Calculated properties

Formula & Symmetry & Functional & Electron effective mass m* [m0] \\
\hline
Mg$_{2}$ZnCd$_{3}$Se$_{4}$Te$_{2}$ & Cm & HISS & 0.15 \\